Simulation summary

r2SCAN+rVV10 predicts that Sb-121 Mossbauer data on RaInSb in Pnma, No. 62 has an antimony isomer shift referenced to InSb of 0.50 mm/s, a Sb quadrupole coupling constant of -12.41 mm/s, a Vzz(Sb) of 28.3 ×10²¹ V/m² and an asymmetry parameter η of the Sb EFG tensor of 0.32.

r²SCAN predicts that Sb-121 Mossbauer data on Pd9In2Sb in P4/mmm, No. 123 has an antimony isomer shift referenced to InSb of 0.31 mm/s, a Sb quadrupole coupling constant of -0.28 mm/s, a Vzz(Sb) of 0.64 ×10²¹ V/m² and an asymmetry parameter η of the Sb EFG tensor of 0.00.

r²SCAN gives the 121Sb Mössbauer spectrum of TiPd8Sb2 in Immm an antimony isomer shift referenced to InSb of 1.62 mm/s, a Sb quadrupole coupling constant of 1.03 mm/s, a Vzz(Sb) of -2.36 ×10²¹ V/m² and an asymmetry parameter η of the Sb EFG tensor of 0.26.

r²SCAN predicts that Sb-121 Mossbauer data on LaNi2SnSb in P4/nmm, No. 129 has an antimony isomer shift referenced to InSb of 2.17 mm/s, a Sb quadrupole coupling constant of -1.11 mm/s, a Vzz(Sb) of 2.53 ×10²¹ V/m² and an asymmetry parameter η of the Sb EFG tensor of 0.00.

r²SCAN predicts that the 121Sb Mössbauer spectrum of Rh4Pt4Sb in I4/mmm has an antimony isomer shift referenced to InSb of 3.69 mm/s, a Sb quadrupole coupling constant of 2.00 mm/s, a Vzz(Sb) of -4.56 ×10²¹ V/m² and an asymmetry parameter η of the Sb EFG tensor of 0.00.

r²SCAN gives Sb-121 Mossbauer data on Ra2AmSbO6 in R-3m, No. 166 an antimony isomer shift referenced to InSb of 7.71 mm/s, a Sb quadrupole coupling constant of 0.14 mm/s, a Vzz(Sb) of -0.32 ×10²¹ V/m² and an asymmetry parameter η of the Sb EFG tensor of 0.00.

r²SCAN predicts that Sb-121 Mossbauer data on ZrFe4Sb in F-43m, No. 216 has an antimony isomer shift referenced to InSb of 2.42 mm/s and a Sb quadrupole coupling constant of 0.00 mm/s.

r2SCAN+rVV10 gives the 121Sb Mössbauer spectrum of CuSbSe3 in Cmc21 an antimony isomer shift referenced to InSb of -3.17 mm/s, a Sb quadrupole coupling constant of 2.88 mm/s, a Vzz(Sb) of -6.57 ×10²¹ V/m² and an asymmetry parameter η of the Sb EFG tensor of 0.54.

r2SCAN+rVV10 predicts that the 121Sb Mössbauer spectrum of RbCdSb in P63/mmc has an antimony isomer shift referenced to InSb of 0.95 mm/s, a Sb quadrupole coupling constant of 7.85 mm/s, a Vzz(Sb) of -17.9 ×10²¹ V/m² and an asymmetry parameter η of the Sb EFG tensor of 0.00.

r²SCAN predicts that Sb-121 Mossbauer data on Mg4Sb2N in I4/mmm, No. 139 has an antimony isomer shift referenced to InSb of 0.50 mm/s, a Sb quadrupole coupling constant of 1.23 mm/s, a Vzz(Sb) of -2.81 ×10²¹ V/m² and an asymmetry parameter η of the Sb EFG tensor of 0.00.

r2SCAN+rVV10 gives the 121Sb Mössbauer spectrum of BaCu2Sb4 in Fddd an antimony isomer shift referenced to InSb of -0.34 mm/s, a Sb quadrupole coupling constant of 14.02 mm/s, a Vzz(Sb) of -32.0 ×10²¹ V/m² and an asymmetry parameter η of the Sb EFG tensor of 0.80.

r²SCAN predicts that Sb-121 Mossbauer data on BaPd3Sb in Imma, No. 74 has an antimony isomer shift referenced to InSb of 2.40 mm/s, a Sb quadrupole coupling constant of -4.72 mm/s, a Vzz(Sb) of 10.8 ×10²¹ V/m² and an asymmetry parameter η of the Sb EFG tensor of 0.23.